Computed values

rock salt Ga0.75Sc0.25N with B on 8.33% of the cation sites, stress-free, one quasi-random Ga32Sc12B4N48 cell by DFT-LDA (remark: the same calculation in r2SCAN+rVV10 missed its lab check) -> relative energy (wurtzite phase = 0) 404.9 meV per formula unit
Cl-terminated Si(110), reaction BH3(g) + Cl* → BH2* + HCl(g) (exchange with a surface group; the two bonds swap partners) at a surface Si atom, 1.25 nm² surface cell by r2SCAN+rVV10 (remark: includes the strain of a crowded layer) -> ΔZPE of reaction (separated reactants → separated products) 0.03 eV
hydroxyl-covered monoclinic HfO2(-111) with OH densities of 2.3 nm⁻² (terminal) and 2.3 nm⁻² (bridging), O atom (in C13H17HfO; bonded to C and Hf, and to Hf of the surface) of the adsorbed product of the step O-H* + Hf(MeCp)2Me(OMe) → O-Hf(MeCp)2(OMe)* + CH4, coverage 0.76 × 10¹⁴ cm⁻² by PBEsol ΔSCF on r2SCAN+rVV10 geometries (remark: its lab check passed, but had no case like this; the product may have lower forms) -> binding energy Eb of the oxygen 1s level with respect to the vacuum level of the surface without adsorbates (calibrated to one measured line) 536.97 eV, oxygen 1s core-electron binding energy shift (ΔCEBE) from the same level in the substrate 1.62 eV
CH3NH(a) → CH3(a) + NH(a), HfN(100), Hf/N termination by harmonic transition-state theory on r2SCAN+rVV10//rev-vdW-DF2 (remark: the same calculation in rev-vdW-DF2 missed its lab check on barriers; the program warned about an electronic state) -> log10 of the forward rate coefficient in s⁻¹ at 200 °C -7.8, log10 of the forward rate coefficient in s⁻¹ at 300 °C -4.0, log10 of the forward rate coefficient in s⁻¹ at 400 °C -1.3, log10 of the site-normalized backward rate constant in s⁻¹ at unit coverages, 300 °C -9.8
OH(ads) on clean Al(111), associative (non-dissociative) adsorption at 0.91 nm⁻² by r2SCAN+rVV10 -> surface deformation energy 0.10 eV, E(adsorbate in adsorbed geometry) − E(relaxed free adsorbate) 0.01 eV, interaction energy (E_int) of the distorted fragments, adsorbate and surface -4.05 eV, dispersion component of the adsorption energy from the nonlocal correlation functional -0.10 eV, ZPE change on adsorption 0.12 eV, largest harmonic wavenumber of the adsorbed species 3646 cm^-1
polar Pca2₁ phase of ZrO2 with 6.25 cat.% Ce, single-domain (001) epitaxial film at +3% in-plane biaxial strain, single Zr30Ce2O64 SQS, 1 ∥ long axis, 3 ∥ polarization defined relative to the fluorite phase by r2SCAN+rVV10 (remark: not checked against measurements) -> piezoelectric modulus d33,f of a laterally clamped film along the surface normal -8.40 pm/V
MoOBr2* → MoBr2* + O* on the Si-terminated Mo5Si3(110) surface by r2SCAN+rVV10//rev-vdW-DF2 (remark: this method puts whole depositions too far uphill) -> reaction energy relative to isolated adsorbed species, without coadsorbate interactions -0.80 eV
amorphous oxide with a metal composition of In:Ga:Zn = 1:3:6, Ga atom (neighbours O at 1.81, 1.85, 1.90 and 1.92 Å; nearest metal In at 2.91 Å; 2.73 Å from the defect) at interstitial H (charge 0; as H on metal; nearest metals Zn at 1.8 Å, Zn at 2.4 Å, Ga at 2.7 Å, Ga at 2.8 Å and In at 3.3 Å) by LAK on r2SCAN geometries (remark: a learned potential made the glass; the structure isn't a minimum in HSE06; this form is never the stable one in HSE06) -> atomic s spin population ρs in the PAW sphere -0.002 electrons, p component of the local spin magnetization in the PAW sphere -0.003 electrons, atomic d spin population ρd within the PAW radius -0.001 electrons
RuAl (ruthenium monoaluminide) (Pm-3m), N atoms randomly occupying interstitial sites, 6.1 defects per 100 lattice sites by r2SCAN on PBEsol geometries -> electronic density of states at the Fermi energy, N(EF) 0.69 states/(eV atom)
wurtzite-type ZnO with calcium substituted on 8.33% of the cation sites, cell and ions relaxed to zero stress, one Zn44Ca4O48 SQS cell, single ferroelectric domain by hybrid DFT (HSE06) (remark: not checked against measurements) -> elastic modulus C11 200 GPa, elastic modulus C12 116 GPa, elastic modulus C13 103 GPa, elastic modulus C33 187 GPa, elastic modulus C44 41 GPa
amorphous InGaZnO4 of low density (5.53 g/cm³), In atom (with a share of the trapped electrons; neighbours O at 2.04, 2.10, 2.29 and 2.37 Å; nearest metal Ga at 2.59 Å; 1.54 Å from the defect) at an O vacancy (charge 0; the missing O was bonded to 3 In and 1 Ga; nearest metals In at 1.5 Å, Ga at 1.8 Å, In at 2.6 Å, In at 2.7 Å and Ga at 3.2 Å) by LAK on r2SCAN geometries (remark: such values missed their lab check, which had only other elements; a learned potential made the glass; includes a lasting rearrangement of the glass) -> ¹¹⁵In C_Q 223 MHz, η (EFG) 0.81
the reaction CHNH* → CNH* + H* on Ru(0001) by optB88-vdW//rev-vdW-DF2 (remark: the same calculation in rev-vdW-DF2 missed its lab check) -> intrinsic activation energy of the surface step, from the adsorbed reactant 0.80 eV
amorphous oxide with a metal composition of In:Ga:Zn = 1:1:2, O atom (neighbours Ga at 1.87 Å (which has 4 O), Zn at 1.96 Å (4 O), Zn at 1.99 Å (4 O), Zn at 2.12 Å (4 O); 3.94 Å from the defect) at an O vacancy (charge +2; the missing O was bonded to 2 In and 2 Zn; nearest metals In at 2.0 Å, Zn at 2.4 Å, In at 2.5 Å, Zn at 3.2 Å and Zn at 3.3 Å) by DFT (r2SCAN) (remark: not checked against measurements; a learned potential made the glass; includes a lasting rearrangement of the glass; without the cell's charged background, about 0.2 eV higher per unit of positive charge; with the core hole its sign may differ) -> initial-state O 1s core-level binding energy shift relative to the O average in the defect-free film 0.88 eV, O 1s binding energy shift without final-state effects, relative to the same atom in the absence of the defect 0.95 eV
methylated amorphous SiO2 (a model of SiOCH), with 2.8 Si-CH3 and 1.4 OH per nm², Hf(NO3)4 adsorbed, 1.45 nm² cell by r2SCAN+rVV10 (remark: one patch of a glass that a learned potential made; the slab may have a lower form) -> closest approach of the molecule's Hf to any surface O atom 2.32 Å, closest approach of the molecule's O to any surface H atom 2.09 Å, net molecular charge in the adsorbed state (Bader partitioning) -0.10 e
1T-TiSe2 (P-3m1), r2SCAN structure by DFT (PBEsol) (remark: without dispersion, so weakly bound layers or chains may lie too far apart; it has a gap, or nearly one, in some functional, so may be no metal; the lattice has imaginary phonons at 295 K in one or more functionals) -> ρ₀λ product along a (constant mean free path approximation) 38.0 ×10⁻¹⁶ Ω m², (ρ₀λ)_c, constant mean free path 227 ×10⁻¹⁶ Ω m², product of bulk resistivity and electron mean free path ρ0λ (constant λ, conductivity averaged over directions) 52.6 ×10⁻¹⁶ Ω m²
AlAs(110) clean surface, reaction Sn (adatom) + Al (top layer) → Sn (top layer) + Al (adatom) (an adatom's exchange into the top layer), 1.36 nm² surface cell by HSE06-D3(BJ)//r2SCAN+rVV10 (remark: not checked against measurements; a structure isn't fully relaxed) -> E_act 1.61 eV, activation energy for the back reaction 1.00 eV
reaction of adsorbed IrCl(CO)3 with adsorbed AlH3 to form adsorbed Ir(CO)3 and AlH3Cl on Ir(111) by optB88-vdW//rev-vdW-DF2 (remark: the same calculation in rev-vdW-DF2 missed its lab check; a bond is so stretched that an adsorbate may be little more than its pieces; the barrier may be far too high, as the path may not begin at the reactant's lowest pose; no saddle, as the path falls straight to the products) -> forward barrier on the proposed reaction coordinate, measured from the reactants adsorbed apart from each other 0.68 eV
CoSi2 (cobalt disilicide) (Fm-3m), Ar_Si defect by DFT (r2SCAN) (remark: not checked against measurements) -> relative formation energy of Ar (most stable site = 0) under extreme Co-rich conditions, at which a native defect forms at no energy cost 0.24 eV, relative formation energy of Ar (most stable site = 0) under extreme Si-rich conditions, at which a native defect forms at no energy cost 1.65 eV, relative formation energy of Ar (most stable site = 0) at chemical potentials midway between the two limits 0.95 eV
conversion of HF + Mo(O)2(OH)(OMo(O)2(OH)) to Mo(O)2F(OH) + Mo(O)2(OH)2 in water, purely implicit solvation in pure water, undissociated molecules at 1 M by ωB97M-V/SMD//B3LYP-D4 (remark: checked against only a few measurements; the continuum hydrates HF too weakly) -> Gibbs free energy of reaction at 25 °C -15.1 kJ/mol, electronic energy change of the reaction -7.0 kJ/mol
bare Co(0001) surface, S atom (bonded to 3 Co of the surface) of reacted H2S (split into S (on Co) and 2 × H (on Co)), coverage 1.19 × 10¹⁴ cm⁻² by PBEsol ΔSCF on r2SCAN+rVV10 geometries (remark: other products may be lower) -> sulfur 2p3/2 electron binding energy below the Fermi level after calibration against a single experimental peak 161.12 eV
BF3 on clean α-Al2O3(0001), associative (non-dissociative) adsorption at 0.73 nm⁻² by r2SCAN+rVV10 (remark: not checked against measurements; partly dissociated, with a bond stretched by over 18%) -> energy of adsorption, negative when adsorption is favorable -1.79 eV
aqueous Ga–As oxidation reaction between H2O2 and the Ga(OH)2(H2O)–AsH2 molecular cluster model of GaAs, multistep oxidation in 1 M etchant with 3 extra explicit solvent waters by DLPNO-CCSD(T)/CBS//B3LYP-D4 plus ωB97M-V/SMD solvation (remark: this method missed its lab check; includes the metal's uptake of water; the metal may hold too few waters) -> ΔG of the product complex vs. separated reactants (25 °C) -314.4 kJ/mol
Si–O bond scission in Si(OSiH3)2(CH3)–OSiH3 (low-k SiCOH cluster model) by HF together with H3O⁺ in water, 3 extra explicit H2O, [preassociated etchant] = 1 M, direct route, no adduct by ωB97M-V/C-PCM//B3LYP-D4 (remark: this method missed its lab check; the change with temperature is unreliable) -> per-bond log10 TST rate (rate in s⁻¹) for 1 M preassociated etchant at T = 80 °C -2.8
H at the Cu(111)/Ru(0001) coincidence interface, solute coverage 1 atom per 0.72 nm², 13:12 coincidence cell, 16.1° rotation, Ru strained -2.7% and -2.7% by DFT (r2SCAN) (remark: not checked against measurements; an idealized interface, with no sites tried inside the Ru) -> solute binding energy at the most stable site relative to an interstitial site in bulk Cu, negative if bound -0.34 eV
pristine Pt(111), butanal adsorbed, 1.07 nm² surface unit cell, gas-phase pressure of 10 Pa by transition-state theory on rev-vdW-DF2//r2SCAN+rVV10 (remark: this method missed its lab check on desorption; its electronic state is in doubt) -> log10 of the equilibrium fractional coverage of the molecular (non-dissociated) precursor state at 250 °C, ignoring its reactions -8.2
gaseous WCl5(OiPr), name: pentachloro(isopropoxo)tungsten by binary-encounter-Bethe (BEB) theory on Hartree-Fock orbitals with an ωB97M-V threshold (remark: not checked against measurements; Hartree-Fock's electronic state may differ from DFT's) -> total ionization cross section at an incident electron energy of 100 eV 27.1 Å², total ionization cross section at an incident electron energy of 200 eV 21.5 Å², total ionization cross section at an incident electron energy of 500 eV 12.6 Å², total ionization cross section at an incident electron energy of 1000 eV 7.62 Å²
reaction Ru(OH)* → Ru* + OH* on Ru/Si-terminated CsCl-type RuSi(110) by harmonic transition-state theory on optB88-vdW//rev-vdW-DF2 (remark: the same calculation in rev-vdW-DF2 missed its lab check on barriers; the surface itself rearranges) -> log10 of the forward rate coefficient in s⁻¹ at 200 °C 5.3, log10 of the forward rate coefficient in s⁻¹ at 300 °C 6.6, log10 of the forward rate coefficient in s⁻¹ at 400 °C 7.4, log10 of the site-normalized backward rate constant in s⁻¹ at unit coverages, 300 °C 8.6
β-Si3N4(0001) with 6.0 F and 6.0 NH per nm², surface F atom (bonded to Si, and to Al of the adsorbate; 0.1 Å below the adsorbate-free surface's top heavy atom) beside reacted AlMe2(OiPr) (split into C4H10AlFO (with F from the slab, on F) and CH3 (on Si)), coverage 0.67 per nm² by r2SCAN+rVV10 (remark: other products may be lower) -> length of the F–Si bond 1.66 Å, substrate–adsorbate bond distance d(F–Al) 1.89 Å
chain-C6 adsorbed on Si-terminated IrSi(011) (axes b < a < c), chain-C6: a chain of bare carbon atoms by rev-vdW-DF2 -> minimum adsorbate–surface C–Si distance 1.81 Å, minimum adsorbate–surface C–Ir distance 2.03 Å, longest carbon-carbon bond length in the adsorbate 1.38 Å
Mn substituting for Ru at the metastable form of the coincidence interface of RuAl(110) with O-terminated α-quartz SiO2(0001), substituting on the most open Ru site, one solute atom per 1.26 nm², matched at 10:6 surface cells, rotated by 0°, SiO2 strained by 1.1% and -1% by DFT (r2SCAN) (remark: not checked against measurements; an idealized interface, with no sites tried inside the SiO2; the partner has distorted; the clean interface may be only metastable; the host has moments that may be an artifact; the interface was relaxed in a higher electronic state) -> energy of the segregated solute minus that of the solute on a substitutional site in bulk RuAl -1.78 eV
amorphous In-Ga-O with In:Ga = 1:2, O atom (bonded to 1 In and 2 Ga; 4.00 Å from the defect) at an O vacancy holding one H (charge -1; as H on metal; the missing O was bonded to 4 Ga; nearest metals Ga at 1.7 Å, Ga at 2.0 Å, Ga at 2.2 Å, Ga at 2.2 Å and Ga at 3.3 Å) by LAK on r2SCAN geometries (remark: such values missed their lab check; a learned potential made the glass; it may ionize in a larger cell; metals trap two of the electrons, and in HSE06 such forms are almost never as stable as charge +1) -> ¹⁷O NMR quadrupolar coupling parameter C_Q 4.05 MHz
wurtzite AlN with Lu on 4.17% of the cation sites, stress-free, one quasi-random Al46Lu2N48 cell by hybrid DFT (HSE06) -> ε⊥^S (static, E ⊥ c) 7.94, εzz (static, z ∥ c) at constant strain 9.48